Computed values

InNi4Sc (space group F-43m, no. 216) was studied in r²SCAN, where its formation enthalpy equals -0.40 eV/atom.
Zn2Au2Th (space group I4/mmm, no. 139) was studied in GGA-PBEsol, where its formation enthalpy equals -0.46 eV/atom.
MgGe2As2S2 (space group R-3m, no. 166) was studied in r2SCAN+rVV10, where its formation enthalpy equals -0.61 eV/atom.
Cu2YLi2As2 (space group R-3m, no. 166) was studied in GGA-PBEsol, where its formation enthalpy equals -0.72 eV/atom.
Within r2SCAN+rVV10, Ag2K3Cl5 (space group Imm2, no. 44) is found to have a formation enthalpy of -1.61 eV/atom.
Within r²SCAN, LiSiON (space group Pnma, no. 62) is found to have a formation enthalpy of -2.00 eV/atom.
Y2O6 (space group R-3c, no. 167) was studied in r2SCAN+rVV10, where its formation enthalpy equals -2.33 eV/atom.
Within r²SCAN, SrCd2O3 (space group R3m) is found to have a formation enthalpy of -1.74 eV/atom.
Within GGA-PBEsol, AlRbSi2O6 (space group C222_1, no. 20) is found to have a formation enthalpy of -2.84 eV/atom.
Cs3BaSbTe (space group P-6m2) was studied in r2SCAN+rVV10, where its formation enthalpy equals -1.10 eV/atom.
Within r²SCAN, Zn8BN (space group P3m1, no. 156) is found to have a formation enthalpy of -0.24 eV/atom.
Zn2Li2Ge (space group I4_1/amd, no. 141) was studied in GGA-PBE, where its formation enthalpy equals -0.21 eV/atom.
Within r²SCAN, IrLi3 (space group P6/mmm, no. 191) is found to have a formation enthalpy of -0.11 eV/atom.
Within r²SCAN, W3CuO9 (space group P4/mmm, no. 123) is found to have a formation enthalpy of -1.92 eV/atom.
TiScSi (space group P4/nmm, no. 129) was studied in GGA-PBEsol, where its formation enthalpy equals -0.73 eV/atom.
Pd3H4 (space group R-3m, no. 166) was studied in r2SCAN+rVV10, where its formation enthalpy equals -0.05 eV/atom.
Within r2SCAN+rVV10, SnCs2ICl3 (space group Cm, no. 8) is found to have a formation enthalpy of -1.73 eV/atom.
SnBiSe (space group P-3m1, no. 164) was studied in r2SCAN+rVV10, where its formation enthalpy equals -0.25 eV/atom.
HgB4N4 (space group P-6m2, no. 187) was studied in optB86b-vdW, where its formation enthalpy equals -1.14 eV/atom.
SbAs4 (space group R-3m) was studied in rev-vdW-DF2, where its formation enthalpy equals 0.10 eV/atom.
SrAl2TiO6 (space group Cmcm) was studied in r²SCAN, where its formation enthalpy equals -3.28 eV/atom.
Within r²SCAN, AuRhTh (space group P4/nmm, no. 129) is found to have a formation enthalpy of -0.86 eV/atom.
Within r²SCAN, CdAc2Tl2Se5 (space group P3m1, no. 156) is found to have a formation enthalpy of -1.46 eV/atom.
Within r²SCAN, KPd3Bi4 (space group R-3m) is found to have a formation enthalpy of -0.31 eV/atom.
Within r2SCAN+rVV10, CdCl2-type MnCl2 is found to have a formation enthalpy of -1.67 eV/atom. Measurements on MnCl2 (R-3m) find a formation enthalpy of -481.3 kJ/mol (hexagonal).
Within r2SCAN+rVV10, Mg2PI (space group R-3m, no. 166) is found to have a formation enthalpy of -0.94 eV/atom.
Within r²SCAN, ReAgSr2O6 (space group P2_1/c, no. 14) is found to have a formation enthalpy of -2.21 eV/atom.
Within r2SCAN+rVV10, ThSiI (space group P-3m1, no. 164) is found to have a formation enthalpy of -1.08 eV/atom.
CrScC2 (space group Pmmn, no. 59) was studied in GGA-PBEsol, where its formation enthalpy equals -0.40 eV/atom.
Ga3Cu4Ta6 (space group P2_12_12_1, no. 19) was studied in r²SCAN, where its formation enthalpy equals -0.21 eV/atom.
TaGaPb2O6 (space group R3, no. 146) was studied in r²SCAN, where its formation enthalpy equals -2.12 eV/atom.
Within r2SCAN+rVV10, Ti3Cs2O7 (space group P2_1/c, no. 14) is found to have a formation enthalpy of -2.99 eV/atom.